First-principles data

Al2In2Cu4S6TeSe (P1) was studied in rVV10, where its effective mass of electrons equals 0.12 m₀.
Within DFT-LDA, CoIr (R3m) (remark: not the ground state; doubtful: it includes the strain energy of another functional's geometry) is found to have a ΔEf of 0.07 eV per atom.
Zn2Mg3CdTe6 (Cm) was studied in DFT-LDA, where its effective mass of electrons equals 0.12 m₀.
Within GGA-PBEsol, a neutral Pt-on-Pd antisite in Ti2MnPt2PdAl2 (P-4m2) (32-atom cell) is found to have an average outward relaxation of the first-neighbor shell around the defect of -0.001 Å and a displacement d_max of the most displaced host atom of 0.029 Å.